We ran LDA+U, by the generalised Bloch theorem on AgNiFeSnO5 (Pmn21) and found that its gain of a spin spiral over the lowest collinear order, by the generalised Bloch theorem is 7.1 meV per magnetic atom and its period of the spin spiral, by the generalised Bloch theorem is 12 Å.
When tetragonal YFe4Al8 (I4/mmm) is calculated with LDA, by the generalised Bloch theorem, the gain of a spin spiral over the lowest collinear order, by the generalised Bloch theorem is 0.0 meV per magnetic atom.
We ran LDA, by the generalised Bloch theorem on monoclinic Mn3Co4Ga5 (P2/m) and found that its gain of a spin spiral over the lowest collinear order, by the generalised Bloch theorem is 0.0 meV per magnetic atom.
When tetragonal CoIr (I41/amd) is calculated with LDA, by the generalised Bloch theorem, the gain of a spin spiral over the lowest collinear order, by the generalised Bloch theorem is 0.0 meV per magnetic atom.